Simulation summary

When the Ru-for-Sc substitution at the coincidence-type interphase boundary between (111)-oriented Al₃Sc and (0001)-oriented Ti (areal solute density 1/0.87 nm⁻², commensurate 1:4 surface cells, θ = 0°, ε(Ti) = -1.6%, -1.6%) is calculated with PBEsol (remark: the same calculation in r2SCAN missed its lab check; an idealized interface, with no sites tried inside the Ti; the conductor would break within itself first), the change in ideal work of separation per segregant atom, Rice-Wang thermodynamic model, segregant on the Ti fracture surface (negative if embrittling) is 2.22 eV.
We ran HSE06 on the Mg–Li complex (Mg_Ga–Li_Ga) in hexagonal GaN (N↑ − N↓ equivalent to 1 μB at q = 0 and 2 μB at q = -1, higher-lying local minimum at q = -1) and found that its (−1/0) acceptor level above the valence band is 2.73 eV and its (−1/0) acceptor level below the conduction band is 0.48 eV.
We ran ωB97M-V//r2SCAN+rVV10 on the reaction CoCp(CO)2 → Co(C5H5)(CO)* + CO (neutral ligand's displacement) on hydroxylated (101) surface of α-cristobalite SiO₂, 4.9 OH nm⁻², all single silanols (1.63 nm² surface cell) (remark: not checked against measurements) and found that its E_ads of the unreacted molecule (negative = bound) is -0.74 eV, its energy of the separated products relative to the separated reactants is 0.87 eV, its reaction energy from separated reactants to separated products, best site found is 0.83 eV, its E(adsorbed products) − E(separated reactants), before desorption is 0.83 eV and its desorption energy of the gas-phase product is 0.03 eV.
We ran PBEsol at r2SCAN's lattice on F replacing O (F_O) in alpha-Al₂O₃ (q = -1, point group C1) and found that its minimum F-Al bond distance at the defect site is 1.759 angstrom.
We ran rev-vdW-DF2 on the surface reaction AlH(CH₃)₂(a) → AlH(CH₃)(a) + CH₃(a) on Al-terminated RuAl(100) with F preadsorbed at 13.0 atoms nm⁻² (surface cell area 1.07 nm²) (remark: the barrier may be too high, as the path starts above the reactants' lowest state; the saddle has no imaginary mode on a rigid slab; the surface itself rearranges; the layer rearranges into a higher form than its reference, and a lower one may exist; the saddle is mainly another motion than the bond's breaking) and found that its aluminum-carbon distance in the activated complex (bond being broken) is 3.13 angstrom, its net Bader charge on the adsorbate in the activated complex is 0.27 e and its ZPE correction to Ea,fwd is 0.05 eV.
We ran PBEsol with a finer k-mesh on r2SCAN+rVV10 geometries on the Ag/o-HfO₂/Ag stack in short circuit ((001)-oriented Pca2_1 film, (111)-oriented metal) (8 cation layers, mismatch taken up by straining the fcc Ag, abrupt interfaces, no domain walls, P = 0 taken at cubic fluorite) (remark: the same calculation in r2SCAN+rVV10 missed its lab check; includes any change in the interface's bonding) and found that its n-type SBH difference between polarization states (away from minus toward the electrode) is 0.06 eV.
We ran r2SCAN+rVV10//rev-vdW-DF2 on the reaction Ni(CH2CHCH2)(Cp)* → Ni(CH2CHCH2)* + (Cp)* on Si-terminated NiSi2(111) precovered with 5.2 H per nm² (surface cell area 1.15 nm²) (remark: the same calculation in rev-vdW-DF2 missed its lab check on clean surfaces' barriers; DFT didn't follow the whole path; the clean surface's value is doubtful) and found that its coverage-induced shift of the transition-state energy from its clean-surface value, both relative to the gas phase is 0.28 eV.
We ran harmonic transition-state theory on rev-vdW-DF2 on the reaction HfI4* + H* → HfI3* + HI* on Si-terminated HfSi(210) (axes b < c < a) (remark: this method missed its lab check on barriers) and found that its base-10 logarithm of the per-site forward rate constant in s⁻¹ at 200 °C and unit coverages is -7.4, its base-10 logarithm of the per-site forward rate constant in s⁻¹ at 300 °C and unit coverages is -3.7, its base-10 logarithm of the per-site forward rate constant in s⁻¹ at 400 °C and unit coverages is -1.2 and its 300 °C reverse rate constant per site at unit coverages, log10(k/s⁻¹) is 7.5.
When Zn replacing Ti (Zn_Ti) in tetragonal Ti₂CN (space group I4₁/amd) (chemically ordered alloy) is calculated with r2SCAN, the Bader charge on Zn is 1.10 e, the atomic magnetic moment of zinc is 0 μB, the V_rel is 1.3 Å3, the d_min(Zn-C) is 2.13 angstrom and the d_min(Zn-N) is 2.22 angstrom.
We ran r2SCAN on the vacancy–Si complex (V_In–Si_Ga) in monoclinic InGaZnO₄ (space group P2/m) (ordered-cation cell, In site, coordination number 6 (O), d_avg = 2.19 Å, M = 1 μB (q = -1), M = 0 μB (q = -2)) (remark: from an extrapolated curve; such barriers missed their lab check, and real ones can be far lower) and found that its Marcus barrier for electron capture in charge state -1 is 0.61 eV, its classical activation energy for hole capture at charge -2, from the CC diagram is 0.01 eV and its hole capture barrier from Marcus theory (initial charge state -2) is 0.00 eV.
When the Al interstitial (Alᵢ) in periclase (MgO) (charge state +1, free-carrier scattering neglected, defect concentration 1 × 10²⁰ cm⁻³) is calculated with PBEsol (partly with r2SCAN force constants) + T-matrix and Boltzmann transport (remark: the same calculation in r2SCAN missed its lab check on dopants that give free carriers; the defect's scattering is probably a little low), the mean phonon-defect scattering rate at 2 THz (force-constant perturbation only) is 12 ns⁻¹, the mean phonon-defect scattering rate at 3 THz (force-constant perturbation only) is 97 ns⁻¹, the mean phonon-defect scattering rate at 4 THz (force-constant perturbation only) is 350 ns⁻¹, the mean phonon-defect scattering rate at 6 THz (force-constant perturbation only) is 300 ns⁻¹, the mean phonon-defect scattering rate at 8 THz (force-constant perturbation only) is 280 ns⁻¹ and the mean phonon-defect scattering rate at 12 THz (force-constant perturbation only) is 330 ns⁻¹.
We ran r2SCAN+rVV10 on the reaction O-H* + ZnEt2 → O-ZnEt* + C2H6 (first ligand exchange) on wurtzite-phase ZnO(10-10) carrying 3.0 terminal OH/nm², 3.0 bridging OH/nm² and 3.0 H₂O/nm² (1.34 nm² surface cell) and found that its transition-state interatomic distance of the H–C bond made in the reaction is 1.41 angstrom, its transition-state interatomic distance of the Zn–O bond made in the reaction is 1.98 angstrom, its d(O–H) at the TS (bond cleaved) is 1.26 angstrom, its d(Zn–C) at the TS (bond cleaved) is 2.11 angstrom and its lower bound on the imaginary frequency of the transition state is 1093 1/cm.
We ran r2SCAN+rVV10 on the band of the bend of PH bonded to Ga, In and P (the higher in wavenumber of 2 such; one mode per cell) at the reacting site before the step Zn(CH3)2(g) + H* → ZnCH3* + CH4(g) (at a surface P atom; with one H on each dimer) on H-covered In0.5Ga0.5P(001)-2×2 (1.3 nm² cell) (remark: not checked against measurements) and found that its IR intensity per cell with the field normal to the surface is 0.1 km/mol.
When an O atom (bonded to 1 Ga and 3 Zn; 3.13 Å from the defect) at an O vacancy (charge +2; the missing O was bonded to 4 Zn; nearest metals Zn at 1.9 Å, Zn at 2.0 Å, Zn at 2.3 Å, Zn at 2.4 Å and Ga at 2.9 Å) in amorphous Ga-Zn oxide (Ga:Zn = 1:5) is calculated with r2SCAN (remark: such values missed their lab check; a learned potential made the glass), the ¹⁷O NMR quadrupolar coupling parameter C_Q is -2.14 MHz and the quadrupolar asymmetry parameter ηQ is 0.81.
When an ordered monolayer of the amine C18H39N (R-NH2 → RNH2*, R = octadecyl) on bare Cu(110) (5.58 molecules per nm², 1 per cell) is calculated with BEEF-vdW on rev-vdW-DF2 geometries (remark: not checked against measurements; a thicker slab binds a little more weakly), the energy change per molecule on reaction of the gas with the uncoated surface (negative if energy is released) is -1.37 eV.
We ran r2SCAN+rVV10 on a dangling bond of C3≡Si• type near the SiO₂ interface with both polar faces of 4H-SiC (model 3) (0.6 Å into the 4H-SiC from interface 1, the Si face, (0001), of 4H-SiC against SiO2, total charge 0, reaction: Si• + H2O → Si-OH + H) (remark: one path at one site in one model; the released atom ends up bonded, not free; the top is that of the reactants' approach, before the bond breaks; not checked against measurements) and found that its ETS relative to neutral DB + H₂O(g) is -0.26 eV.
We ran PBEsol on the band of the antisymmetric deformation of SiH3 bonded to Si (4 modes per cell) at the reacting site after the step Si2H6(g) → SiH3* + SiH3* (at two neighbouring top atoms (bare Si and bare Si)) on otherwise H-covered Si(111) (1.2 nm² cell) (remark: not checked against measurements; the product may have lower forms) and found that its IR intensity per cell with the field normal to the surface is 0.3 km/mol.
When the Te–Si complex (Te_As–Si_As) in ZB GaAs (lowest-energy structure taken separately for each charge) is calculated with DD-r2SCAN, the lowest principal elastic dipole moment at charge 0 (positive sign: defect expands the lattice) is 5.5 eV, the second-largest principal component of the elastic dipole tensor for charge state 0 (positive if the defect expands the lattice) is 5.5 eV and the highest principal component of the elastic dipole tensor, P_max (charge state 0, positive for expansion of the host) is 5.6 eV.
We ran HSE06 on interstitial hydrogen in amorphous indium hafnium oxide (In:Hf = 5:1) (averaged across sites) (remark: a learned potential made the glass; not checked against measurements; in r2SCAN it would probably ionise first at some sites) and found that its Ea,min of a single metal-to-metal H hop, q = -1 is 0.88 eV.
When wz-CaO with 8 Be in place of Ca in 16 formula units (a single unstressed quasi-random cell) is calculated with HSE06 on r2SCAN+rVV10 geometries (remark: not checked against measurements; the rock-salt cell is probably only metastable; the rock-salt cell is partly reconstructed; the wurtzite cell is probably only metastable; the wurtzite cell's phonons weren't tested), the polymorph energy relative to rock salt is -29.2 meV per formula unit.
When a C atom (bonded to H, 2 C and Ru; one of 10 alike) of intact adsorbed RuCp2 on bare (10-10)-oriented β-Si₃N₄ surface (0.76 nm⁻² coverage) is calculated with r2SCAN ΔSCF on r2SCAN+rVV10 geometries (remark: not checked against measurements), the core-level C 1s binding-energy shift (relative to C bonded to H, 2 C and Ru in gaseous RuCp2) is 1.45 eV, the initial-state part of the C 1s shift (relative to C bonded to H, 2 C and Ru in gaseous RuCp2) is 2.50 eV and the final-state (screening) part of the C 1s shift (relative to C bonded to H, 2 C and Ru in gaseous RuCp2) is -1.05 eV.
When the H–Y complex (Hᵢ–Y_La) in hexagonal La₂O₃ (space group P-3m1) (charge -1, Cs symmetry, local vibrational mode: the highest of 4) is calculated with RPBE at r2SCAN's lattice, the harmonic vibrational frequency (70-site supercell, single k-point) is 986 1/cm.
When a Hf atom (bonded to 7 O at 2.01 to 2.73 Å; 2.5 Å from the defect's centre; 5.3 Å into the amorphous HfO2 from the interface) at an O vacancy (charge +2; 5.1 Å into the amorphous HfO2 from the interface) in a stack of HfO₂ (amorphous) on MoS₂ (monolayer) is calculated with HSE06 on HSE06+D3(BJ) geometries (remark: one small model of the interface; includes a wider rearrangement of the stack), the q_Hf (IAO, ground state) is 1.51 e.
We ran RPBE//rev-vdW-DF2 on SiH3SiH2 adsorbed on Si-terminated tetragonal MoSi2(112) precovered with 3.6 (Cp) per nm² (1.65 nm² cell) (remark: the same calculation in rev-vdW-DF2 missed its lab check on clean surfaces; the search may have missed a lower arrangement of the layer; the clean surface's cell may differ in width) and found that its ΔE_ads relative to the clean surface (positive = weaker adsorption) is 1.65 eV.
When the reaction CHCHCHCHCHCH* → 2 CHCHCH* on Ir(100) is calculated with RPBE//rev-vdW-DF2, the activation energy from the adsorbed reactant is 1.31 eV.
We ran rev-vdW-DF2 on r2SCAN+rVV10 geometries on Zr adatom on a free-standing 1H-MoSe₂ monolayer with two neighbouring V_Se2 column vacancies, top and bottom Se missing in each (remark: not checked against measurements; leaving the opening costs more; at its deepest site the atom has taken the place of one Mo, which it pushed off) and found that its activation energy for penetration of the sheet from its lowest-energy site is 0.76 eV.
We ran r2SCAN on a Si dangling bond (backed by two Si and one O) with added F near the interface of Al-doped HfO2/SiO2 on Si(001) (bottom interface Si(001)/SiO₂, no. 4, 0.5 Å on the Si side) (remark: one site in one model; the site was built around H, so may be tight; a lower structure may be missing; not checked against measurements) and found that its binding energy of F relative to a free F atom (positive if bound), charge state 0 before and after binding is 6.36 eV, its F detachment energy to a free atom (electron chemical potential at the Si valence band top, positive if bound) is 6.36 eV, its binding energy referenced to a single F atom in vacuum (Fermi level midway between the Si VBM and CBM, positive for exothermic binding) is 6.36 eV and its F binding energy with respect to the isolated atom, Fermi energy at the conduction-band edge of Si (positive if binding is favourable) is 6.36 eV.
We ran detailed balance with unit sticking on r2SCAN+rVV10//rev-vdW-DF2 on cyclo[CH₂CH₂CH₂CHCH] on Al-terminated D0₂₃-type ZrAl₃(110) (remark: the same calculation in rev-vdW-DF2 missed its lab check on binding energies) and found that its lg(k_des/s⁻¹) at T = 200 °C is 7.5, its lg(k_des/s⁻¹) at T = 300 °C is 9.3 and its lg(k_des/s⁻¹) at T = 400 °C is 10.4.
We ran HSE06 (relaxed in HSE06) on Cl on O's site in amorphous In-Ga oxide (In:Ga = 1:5) (at an O site originally bonded to Ga at 1.85 Å, Ga at 1.86 Å, In at 2.18 Å) (remark: a learned potential made the glass; not checked against measurements; one site in one model) and found that its Fermi level, counted upwards from the conduction band minimum, at which the ion takes two electrons and parts into a neutral O vacancy and a distant ion (charge +1) is 0.21 eV.
When the La–F complex (La_Zr–F_O) in HfZrO₄ (space group Pc) (atomically ordered alloy, global-minimum geometry for each charge state q) is calculated with HSE06 (remark: not checked against measurements), the ΔEf (q = 0) at a hydrostatic volume change ΔV/V0 = -1.5% is 273 meV, the ΔEf (q = 0) at a hydrostatic volume change ΔV/V0 = +1.5% is -266 meV, the formation energy at -2% (001) biaxial strain relative to the unstrained crystal, q = 0 is 493 meV, the formation energy at +2% (001) biaxial strain relative to the unstrained crystal, q = 0 is -465 meV, the formation energy change ΔE_form of the defect in charge state 0 (uniaxial stress ∥ [100], -1% strain) is 74 meV and the formation energy change ΔE_form of the defect in charge state 0 (uniaxial stress ∥ [100], +1% strain) is -72 meV.
We ran ωB97M-V//ωB97X-D3(BJ) on gaseous Co((CH3)3CNH)(CO)3 (remark: a ground state's spin is unsure) and found that its 2S + 1 of the lowest-energy spin state is 3.
When the N₂ adsorbate on Rh(111) with an existing adlayer of 1.9 C5H4Me per nm² (surface cell area 1.57 nm²) is calculated with RPBE//rev-vdW-DF2 (remark: the same calculation in rev-vdW-DF2 missed its lab check on clean surfaces), the chemisorption or physisorption energy (negative if bound) is -0.16 eV.